{"formula": "oxygen vacancy near the a-HfO2/a-Al2O3 interface", "case": "0.5 Å into the amorphous HfO2 from interface 2, at a site bonded to 1 Al + 3 Hf", "xc": "HISS", "remark": "one site in one model; a metastable level in HSE06; not converged with the cell's size; the same calculation in HSE06 missed its lab check", "transition level above valence band of amorphous HfO2 (-1/-2) [eV]": 4.51}